Computed values

With PBEsol, we obtain for substitutional Au at the Σ5(310)[001] symmetric tilt grain boundary in fcc Cu (one Au atom per 0.20 nm² of boundary, pulled along its normal at 0 K with the lateral lattice held, 40-site bicrystal 3.6 Å across at its narrowest with boundaries 12 Å apart, strain counted from the clean bicrystal's length, tension positive) an axial stress at an applied strain of 18% of 18.2 GPa and an axial stress at an applied strain of 19.5% of 18.7 GPa.
Calculations on Zr substituting for Ni at the Σ5 (210)[001] symmetric tilt grain boundary in CsCl-type NiAl (one Zr atom per 0.37 nm² of boundary, pulled along its normal at 0 K with the lateral lattice held, 88-site bicrystal 5.7 Å across at its narrowest with boundaries 14 Å apart, strain counted from the clean bicrystal's length, tension positive) with PBEsol (remark: a rearranged structure's, as it has already given way in part) yield an axial stress at an applied strain of 12% of 8.8 GPa, an axial stress at an applied strain of 15% of 12.4 GPa and an axial stress at an applied strain of 18% of 14.9 GPa.